1. amorphous InGaZnO_x (In/Ga/Zn molar ratio 4/1/1), O atom (bonded to 3 In; 2.90 Å from the defect) at an O vacancy with one H 4.0 Å away (charge -1; as H on metal; the missing O was bonded to 4 In; the metals nearest to the vacant site are In at 1.7 Å, In at 1.9 Å, In at 2.0 Å, Zn at 3.7 Å and Ga at 3.8 Å): HSE06 on r²SCAN geometries (remark: such values missed their lab check; a learned potential made the glass; metals trap two of the electrons, and in HSE06 such forms are almost never as stable as charge +1) electric quadrupole coupling constant C_Q of the O-17 nucleus 4.66 MHz
2. amorphous In-Ga mixed oxide with a molar In-to-Ga ratio of 1:1, O atom (bonded to 1 In and 2 Ga; 3.36 Å from the defect) at interstitial H (charge +1; as a hydroxyl; nearest metals Ga at 2.5 Å, In at 2.7 Å, In at 2.7 Å, Ga at 2.8 Å and In at 3.1 Å): r²SCAN (remark: such values missed their lab check; a learned potential made the glass) electric quadrupole coupling constant C_Q of the O-17 nucleus 4.83 MHz, quadrupolar asymmetry parameter η_Q 0.50
3. amorphous InGaZnO_x (In/Ga/Zn molar ratio 1/3/6), O atom (bonded to 1 Ga and 3 Zn at 1.81 to 2.36 Å), no defects, quench #5: r²SCAN with semicore states (remark: such values missed their lab check; a learned potential made the glass) electric quadrupole coupling constant C_Q of the O-17 nucleus 4.15 MHz
4. amorphous In2O3, O atom (bonded to 4 In at 2.06 to 2.37 Å), defect-free, quenched sample 6: LAK on r²SCAN geometries (remark: such values missed their lab check; a learned potential made the glass) electric quadrupole coupling constant C_Q of the O-17 nucleus 1.89 MHz
5. amorphous In-Ga mixed oxide with a molar In-to-Ga ratio of 1:2, O atom (bonded to 2 In and 2 Ga at 2.00 to 2.39 Å), no defects, quench #4: r²SCAN with semicore states (remark: such values missed their lab check; a learned potential made the glass) electric quadrupole coupling constant C_Q of the O-17 nucleus -2.09 MHz
6. melt-quenched amorphous InGaZnO4 (quench rate 3 K/ps), O atom (bonded to 1 In and 2 Ga at 1.86 to 2.16 Å), no defects, quench #6: LAK on r²SCAN geometries (remark: such values missed their lab check; a learned potential made the glass) electric quadrupole coupling constant C_Q of the O-17 nucleus 5.29 MHz
7. amorphous In-Zn mixed oxide with a molar In-to-Zn ratio of 1:5, O atom (bonded to 4 Zn; 3.53 Å from the defect) at an O vacancy (charge 0; the missing O was bonded to 4 Zn; nearest metals Zn at 1.7 Å, Zn at 1.7 Å, Zn at 1.8 Å, Zn at 2.4 Å and Zn at 3.2 Å): r²SCAN (remark: such values missed their lab check; a learned potential made the glass) electric quadrupole coupling constant C_Q of the O-17 nucleus -3.21 MHz, quadrupolar asymmetry parameter η_Q 0.28
8. amorphous In-Ga mixed oxide with a molar In-to-Ga ratio of 2:1, O atom (bonded to 3 In and 1 Ga; 3.27 Å from the defect) at an O vacancy (charge 0; the missing O was bonded to 4 In; nearest metals In at 1.6 Å, In at 2.2 Å, In at 2.2 Å, In at 2.6 Å and In at 3.6 Å): HSE06 on r²SCAN geometries (remark: such values missed their lab check; a learned potential made the glass; the sign means little, as η is near 1) electric quadrupole coupling constant C_Q of the O-17 nucleus -0.85 MHz
9. amorphous In-Ga mixed oxide with a molar In-to-Ga ratio of 1:5, O atom (bonded to 1 In and 2 Ga; 3.86 Å from the defect) at an O vacancy holding two H (charge +2; as one H on metal and a hydroxyl; the missing O was bonded to 1 In and 2 Ga; nearest metals Ga at 1.8 Å, Ga at 1.9 Å, In at 2.3 Å, Ga at 3.1 Å and Ga at 3.3 Å): r²SCAN (remark: such values missed their lab check; a learned potential made the glass) electric quadrupole coupling constant C_Q of the O-17 nucleus 6.31 MHz, quadrupolar asymmetry parameter η_Q 0.26
10. amorphous In-Zn mixed oxide with a molar In-to-Zn ratio of 1:2, O atom (bonded to 1 In and 3 Zn at 2.01 to 2.17 Å), no defects, quench #6: LAK on r²SCAN geometries (remark: such values missed their lab check; a learned potential made the glass) electric quadrupole coupling constant C_Q of the O-17 nucleus -1.06 MHz
11. amorphous Ga-Zn oxide (Ga:Zn = 1:1), O atom (bonded to 2 Ga and 1 Zn at 1.84 to 1.98 Å), defect-free, quenched sample 6: r²SCAN with semicore states (remark: such values missed their lab check; a learned potential made the glass) electric quadrupole coupling constant C_Q of the O-17 nucleus 5.17 MHz
12. amorphous In-Zn mixed oxide with a molar In-to-Zn ratio of 2:1, O atom (bonded to 4 In; 2.59 Å from the defect) at an O vacancy with one H 4.4 Å away (charge -1; as H on metal; the missing O was bonded to 2 In and 2 Zn; the metals nearest to the vacant site are In at 1.8 Å, In at 2.0 Å, Zn at 2.2 Å, Zn at 3.2 Å and In at 3.5 Å): HSE06 on r²SCAN geometries (remark: such values missed their lab check; a learned potential made the glass; the structure isn't a minimum in HSE06; it may ionize in a larger cell; metals trap two of the electrons, and in HSE06 such forms are almost never as stable as charge +1) electric quadrupole coupling constant C_Q of the O-17 nucleus -1.41 MHz
13. amorphous Ga-Zn mixed oxide with a molar Ga-to-Zn ratio of 2:1, O atom (bonded to 3 Ga; 2.84 Å from the defect) at an O vacancy holding one H (charge -1; as H on metal; the missing O was bonded to 2 Ga and 1 Zn; nearest metals Ga at 1.4 Å, Zn at 1.8 Å, Ga at 2.2 Å, Ga at 3.1 Å and Ga at 3.2 Å): HSE06 on r²SCAN geometries (remark: such values missed their lab check; a learned potential made the glass; metals trap two of the electrons) electric quadrupole coupling constant C_Q of the O-17 nucleus 6.44 MHz
14. amorphous In-Zn mixed oxide with a molar In-to-Zn ratio of 5:1, O atom (bonded to 4 In and 1 Zn; 3.97 Å from the defect) at interstitial H (charge +1; as a hydroxyl; nearest metals In at 2.6 Å, In at 2.6 Å, In at 2.6 Å, In at 2.8 Å and Zn at 2.8 Å): LAK on r²SCAN geometries (remark: such values missed their lab check; a learned potential made the glass; includes a lasting rearrangement of the glass) electric quadrupole coupling constant C_Q of the O-17 nucleus 1.35 MHz
15. amorphous InGaZnO_x (In/Ga/Zn molar ratio 1/3/2), O atom (bonded to 2 Ga and 1 Zn at 1.84 to 2.00 Å), no defects, quench #6: r²SCAN with semicore states (remark: such values missed their lab check; a learned potential made the glass) electric quadrupole coupling constant C_Q of the O-17 nucleus 4.86 MHz
16. amorphous InGaZnO_x (In/Ga/Zn molar ratio 2/1/2), O atom (bonded to 2 In and 2 Zn; 3.59 Å from the defect) at an O vacancy holding one H (charge +1; as H on metal; the missing O was bonded to 3 In and 1 Zn; nearest metals In at 1.8 Å, Zn at 2.0 Å, In at 2.2 Å, Ga at 3.5 Å and Zn at 3.7 Å): HSE06 on r²SCAN geometries (remark: such values missed their lab check; a learned potential made the glass; includes a lasting rearrangement of the glass) electric quadrupole coupling constant C_Q of the O-17 nucleus 2.21 MHz
17. amorphous InGaZnO_x (In/Ga/Zn molar ratio 2/3/1), O atom (bonded to 1 In, 1 Ga and 1 Zn; 3.06 Å from the defect) at an O vacancy (charge 0; the missing O was bonded to 2 In, 1 Ga and 1 Zn; nearest metals In at 1.9 Å, Ga at 2.2 Å, Zn at 2.4 Å, In at 2.8 Å and Ga at 3.5 Å): HSE06 on r²SCAN geometries (remark: such values missed their lab check; a learned potential made the glass) electric quadrupole coupling constant C_Q of the O-17 nucleus 4.66 MHz
18. amorphous In-Zn mixed oxide with a molar In-to-Zn ratio of 1:1, O atom (bonded to 3 In and 1 Zn; 3.98 Å from the defect) at an O vacancy (charge +2; the missing O was bonded to 1 In and 2 Zn; nearest metals Zn at 2.0 Å, In at 2.1 Å, Zn at 2.4 Å, Zn at 3.4 Å and Zn at 3.4 Å): r²SCAN (remark: such values missed their lab check; a learned potential made the glass; includes a lasting rearrangement of the glass) electric quadrupole coupling constant C_Q of the O-17 nucleus -1.27 MHz, quadrupolar asymmetry parameter η_Q 0.72
19. amorphous InGaZnO_x (In/Ga/Zn molar ratio 3/1/1), O atom (neighbours Zn at 1.88 Å (which has 4 O), In at 2.10 Å (5 O), In at 2.14 Å (6 O); 2.38 Å from the defect) at an O vacancy with one H 3.4 Å away (charge -1; as H on metal; the missing O was bonded to 2 In, 1 Ga and 1 Zn; the metals nearest to the vacant site are In at 1.9 Å, In at 1.9 Å, In at 2.5 Å, Zn at 2.5 Å and Ga at 3.3 Å): LAK on r²SCAN geometries (remark: such values missed their lab check; a learned potential made the glass; metals trap two of the electrons, and in HSE06 such forms are almost never as stable as charge +1) electric quadrupole coupling constant C_Q of the O-17 nucleus 5.24 MHz, quadrupolar asymmetry parameter η_Q 0.40
20. amorphous Ga-Zn oxide (Ga:Zn = 5:1), O atom (bonded to 3 Ga; 3.08 Å from the defect) at interstitial H (charge -1; as H on metal; nearest metals Ga at 1.5 Å, Ga at 2.4 Å, Ga at 2.6 Å, Ga at 3.0 Å and Ga at 3.1 Å): HSE06 on r²SCAN geometries (remark: such values missed their lab check; a learned potential made the glass; usually not the lowest form at this charge) electric quadrupole coupling constant C_Q of the O-17 nucleus 5.68 MHz
21. amorphous InGaZnO_x (In/Ga/Zn molar ratio 2/1/3), O atom (bonded to 2 In and 1 Ga; to 2 In, 1 Ga and 1 Zn without the defect; 1.72 Å from the defect) at interstitial H (charge +1; as a hydroxyl; nearest metals In at 2.6 Å, Ga at 2.6 Å, In at 2.7 Å, In at 3.1 Å and In at 3.2 Å): HSE06 on r²SCAN geometries (remark: such values missed their lab check; a learned potential made the glass; includes a lasting rearrangement of the glass; the sign means little, as η is near 1) electric quadrupole coupling constant C_Q of the O-17 nucleus -3.83 MHz
22. non-crystalline Ga2O3, O atom (bonded to 3 Ga at 1.86 to 1.88 Å), no defects, quench #6: LAK on r²SCAN geometries (remark: such values missed their lab check; a learned potential made the glass) electric quadrupole coupling constant C_Q of the O-17 nucleus 6.41 MHz
23. amorphous Ga-Zn mixed oxide with a molar Ga-to-Zn ratio of 1:2, O atom (bonded to 1 Ga and 2 Zn; 1.56 Å from the defect) at interstitial H (charge +1; as a hydroxyl; nearest metals Zn at 2.3 Å, Zn at 2.5 Å, Ga at 2.6 Å, Zn at 2.8 Å and Zn at 2.9 Å): r²SCAN (remark: such values missed their lab check; a learned potential made the glass) electric quadrupole coupling constant C_Q of the O-17 nucleus 3.33 MHz, quadrupolar asymmetry parameter η_Q 0.41
24. amorphous In-Ga-Zn oxide (In:Ga:Zn = 3:2:1), O atom (bonded to 2 In, 1 Ga and 1 Zn; 3.94 Å from the defect) at an O vacancy holding one H (charge -1; as H on metal; the missing O was bonded to 2 In, 1 Ga and 1 Zn; nearest metals Ga at 1.9 Å, Zn at 2.1 Å, In at 2.2 Å, In at 2.4 Å and In at 3.6 Å): HSE06 on r²SCAN geometries (remark: such values missed their lab check; a learned potential made the glass; it may ionize in a larger cell; metals trap two of the electrons, and in HSE06 such forms are almost never as stable as charge +1) electric quadrupole coupling constant C_Q of the O-17 nucleus -4.42 MHz